DFT results

Formula, Space group, Functional, Result
ordered Ga0.25Al0.75Sb, #215, r2SCAN+rVV10, magnetization M 0.00 Bohr magnetons per atom
Th5RuSb3 (11-20), #193, r2SCAN+rVV10, work function 3.66 eV
Rh2ZrSi, Cmcm, DFT-r2SCAN, mean atomic volume 15.3 Å³ per atom
BiCuSe2, Pnma, DFT-HSE06, calculated min. direct gap 1.21 eV; calculated band gap with SOC 0.75 eV